Simulation summary

GGA-PBEsol run on YSc3InN5 (space group Imm2) finished: volume per atom = 12.1 Å³ per atom